Calculations on KYRuH6 in F-43m with DFT (r2SCAN) yield a number of 1s electrons per hydrogen atom in filled states of 1.2 and a hydrogen 1s band centre (filled states only, valence band top at zero) of -2.73 eV.